Calculated properties

amorphous Al₂O₃ with 7.2 OH/nm², reaction O-H* + AlMe3 → O-AlMe2* + CH4 (AlMe3 = trimethylaluminium) at a full inhibitor layer of bis(dimethylamino)dimethylsilane (bound by SiMe2(NMe2)2 + H* → SiC4H12N* + C2H7N; 1.8 per nm²), cell footprint 1.11 nm², gas pressure set to 10 Pa by transition-state theory on r2SCAN+rVV10 (remark: not checked against measurements; one patch of a glass that a learned potential made; the slab has a lower form; with estimated vibrations) => Arrhenius activation energy of the reaction from the adsorbed state at 250 °C 1.09 eV, base-10 logarithm of the Arrhenius A factor for reaction from the adsorbed precursor state in s⁻¹ at 250 °C 13.1, log10(k/s⁻¹) from the adsorbed state at 250 °C 2.6, log10(k_rev/s⁻¹) at 250 °C -7.8, Arrhenius activation energy for product desorption into the gas phase at 250 °C 0.11 eV, log10(A_des / s⁻¹) for the gaseous product at 250 °C 13.1
β-Si₃N₄(0001) with 6.0 × 10¹⁴ cm⁻² OH and 6.0 × 10¹⁴ cm⁻² NH, reaction O-H* + HfI4 → O-HfI3* + HI, cell footprint 1.50 nm², gas pressure set to 10 Pa by transition-state theory on HSE06-D3(BJ)//r2SCAN+rVV10 (remark: r2SCAN+rVV10 missed its lab check on sticking probabilities; a lower path may exist; includes a surface proton's move; the slab has a lower form) => Arrhenius activation energy of the reaction from the adsorbed state at 250 °C 1.62 eV, log10(k/s⁻¹) from the adsorbed state at 250 °C -2.2
amorphous SiO₂ with 4.1 OH/nm², reaction O-H* + HfCp2Me2 → O-Hf(C5H5)2Me* + CH4 (HfCp2Me2 = bis(cyclopentadienyl)dimethylhafnium) at a full inhibitor layer of bis(dimethylamino)dimethylsilane (bound by SiMe2(NMe2)2 + H* → SiC4H12N* + C2H7N; 2.1 per nm²), less one molecule per cell,, cell footprint 1.45 nm², gas pressure set to 10 Pa by transition-state theory on r2SCAN+rVV10 (remark: not checked against measurements; one patch of a glass that a learned potential made; the reference layer relaxed to a lower form; the slab has a lower form; with estimated vibrations) => Arrhenius activation energy of the reaction from the adsorbed state at 250 °C 0.77 eV, base-10 logarithm of the Arrhenius A factor for reaction from the adsorbed precursor state in s⁻¹ at 250 °C 12.3, log10(k/s⁻¹) from the adsorbed state at 250 °C 4.9, log10(k_rev/s⁻¹) at 250 °C -9.6, log10(A_des / s⁻¹) for the gaseous product at 250 °C 12.6, log10[k_des(product) (s⁻¹)] at 250 °C 12.7
clean (110) facet of W, reaction HfCl4 → HfCl3* + Cl* at a full inhibitor layer of 1-hexyne (bound by BuCCH → C6H9* + ½ H2; 5.4 per nm²), cell footprint 1.48 nm², gas pressure set to 10 Pa by transition-state theory on r2SCAN+rVV10 (remark: not checked against measurements; from a constrained structure, not a true saddle; the inhibitors move aside, over an unknown barrier; the top may be a constrained point on the way into the layer; with estimated vibrations) => Arrhenius activation energy of the reaction from the adsorbed state at 250 °C 2.07 eV, base-10 logarithm of the Arrhenius A factor for reaction from the adsorbed precursor state in s⁻¹ at 250 °C 12.1, log10(k/s⁻¹) from the adsorbed state at 250 °C -7.8, log10(r_fwd / s⁻¹) per site at 250 °C, reverse reaction neglected -17.0
amorphous HfO₂ with 6.7 OH/nm², reaction O-H* + HfCp(NMe2)3 → O-Hf(C5H5)(NMe2)2* + HNMe2 (HfCp(NMe2)3 = (cyclopentadienyl)tris(dimethylamido)hafnium) at a full inhibitor layer of butanoic acid (bound by nPrCOOH + OH* → C4H7O2* + H2O; 5.0 per nm²), less one molecule per cell,, cell footprint 1.19 nm², gas pressure set to 10 Pa by transition-state theory on rev-vdW-DF2//r2SCAN+rVV10 (remark: not checked against measurements; a surface atom is drawn up, over an unknown barrier; an unconfirmed saddle; one patch of a glass that a learned potential made; with estimated vibrations) => Arrhenius activation energy of the reaction from the adsorbed state at 250 °C 1.87 eV, log10(k/s⁻¹) from the adsorbed state at 250 °C -7.4, log10(k_rev/s⁻¹) at 250 °C 8.5, log10 of the reaction probability at 250 °C -19.9
clean (110) facet of Mo, reaction Hf(NMe2)4 → C8H23HfN4* + H* (by C-H scission; Hf(NMe2)4 = tetrakis(dimethylamido)hafnium) at a full inhibitor layer of acetylacetone (enol) (bound by Hacac → C5H7O2* + ½ H2; 3.3 per nm²), less one molecule per cell,, cell footprint 1.54 nm², gas pressure set to 10 Pa by transition-state theory on optB88-vdW//r2SCAN+rVV10 (remark: not checked against measurements; from a constrained structure, not a true saddle; with estimated vibrations) => Arrhenius activation energy of the reaction from the adsorbed state at 250 °C 0.75 eV, log10(k/s⁻¹) from the adsorbed state at 250 °C 1.9, log10(k_rev/s⁻¹) at 250 °C 6.1, log10 of the reaction probability at 250 °C -8.8
clean (0001) facet of Ru, reaction Hf(NMe2)4 → C8H23HfN4* + H* (by C-H scission; Hf(NMe2)4 = tetrakis(dimethylamido)hafnium) at a full inhibitor layer of ethanethiol (bound by EtSH → C2H5S* + ½ H2; 6.3 per nm²), less one molecule per cell,, cell footprint 1.57 nm², gas pressure set to 10 Pa by transition-state theory on optB88-vdW//r2SCAN+rVV10 (remark: not checked against measurements; with estimated vibrations) => Arrhenius activation energy of the reaction from the adsorbed state at 250 °C 1.67 eV, log10(k/s⁻¹) from the adsorbed state at 250 °C -7.5, log10 of the reaction probability at 250 °C -19.7
NH₂/OH/NH-terminated amorphous Si₂N₂O (1.7, 3.4 and 3.4 groups/nm², respectively), reaction N-H* + PCl3 → N-PCl2* + HCl, cell footprint 1.18 nm², gas pressure set to 10 Pa by transition-state theory on ωB97M-V//r2SCAN+rVV10 (remark: r2SCAN+rVV10 missed its lab check on sticking probabilities; its edge-sharing tetrahedra may be unusually reactive; one patch of a glass that a learned potential made; the saddle covers only part of the step; the slab has a lower form) => Arrhenius activation energy of the reaction from the adsorbed state at 250 °C 1.11 eV, log10(k/s⁻¹) from the adsorbed state at 250 °C 0.4, log10 of the reaction probability at 250 °C -11.3
bare Si(100), with buckled dimers (p(2×2)), reaction PH3 → PH2* + H*, 1.18 nm² cell, gas at 10 Pa by transition-state theory on rev-vdW-DF2//r2SCAN+rVV10 (remark: this method missed its lab check on sticking probabilities; a lower path may exist) => Arrhenius activation energy of the reaction from the adsorbed state at 250 °C 0.30 eV, log10(k/s⁻¹) from the adsorbed state at 250 °C 9.4, log10(k_rev/s⁻¹) at 250 °C 2.4, log10(r_fwd / s⁻¹) per site at 250 °C, reverse reaction neglected 4.6
hydroxylated (1̄11) surface of monoclinic ZrO₂, with 4.5 bridging OH groups per nm², reaction O-H* + MoO2Cl2 → O-MoO2Cl* + HCl at a full inhibitor layer of butanal (bound by butanal + H* → C4H9O*; 3.0 per nm²), less one molecule per cell,, cell footprint 1.33 nm², gas pressure set to 10 Pa by transition-state theory on optB88-vdW//r2SCAN+rVV10 (remark: not checked against measurements; from a constrained structure, not a true saddle; the products lie above the transition state; with estimated vibrations) => Arrhenius activation energy of the reaction from the adsorbed state at 400 °C 0.87 eV, log10(k/s⁻¹) from the adsorbed state at 400 °C 6.7, log10 of the reaction probability at 400 °C 0.0
TiN(111) terminated by a full O overlayer where the next N plane would sit, with one H per three O, reaction O-H* + Mo(NMe2)4 → O-Mo(NMe2)3* + HNMe2 (Mo(NMe2)4 = tetrakis(dimethylamido)molybdenum), cell footprint 0.93 nm², gas pressure set to 10 Pa by transition-state theory on rev-vdW-DF2//r2SCAN+rVV10 (remark: this method missed its lab check on sticking probabilities; a lower, reacted state exists; from a constrained structure, not a true saddle; with estimated vibrations) => Arrhenius activation energy of the reaction from the adsorbed state at 250 °C 0.22 eV, log10(k/s⁻¹) from the adsorbed state at 250 °C 7.8, log10 of the reaction probability at 250 °C -1.3
clean (111) facet of Cu, reaction MoCl5 → MoCl4* + Cl* at a full inhibitor layer of acetic acid (bound by AcOH → C2H3O2* + ½ H2; 6.7 per nm²), less one molecule per cell,, cell footprint 1.48 nm², gas pressure set to 10 Pa by transition-state theory on rev-vdW-DF2//r2SCAN+rVV10 (remark: not checked against measurements; from a constrained structure, not a true saddle; the adsorbed precursor is ionized, so this holds only at about one per cell; the inhibitors move aside, over an unknown barrier; the top may be a constrained point on the way into the layer; with estimated vibrations) => Arrhenius activation energy of the reaction from the adsorbed state at 400 °C 0.32 eV, log10(k/s⁻¹) from the adsorbed state at 400 °C 10.7, log10(r_fwd / s⁻¹) per site at 400 °C, reverse reaction neglected 4.1